We ran DFT (r2SCAN) on the (0001) surface of Pr2Ir3Al (R-3m) and found that its work function is 2.7 eV.
We ran DFT (r2SCAN) on a (110)-oriented V2FeGe surface (Ama2) and found that its surface energy is 2.1 J/m².